| compound | symmetry | theory | mean atomic volume [Å3/atom] |
|---|---|---|---|
| BaCaIrAgN | Imma, no. 74 | DFT-PBEsol | 22 |
| Li2PbGeS4 | I-42m, no. 121 | DFT-HSE06 | 21 |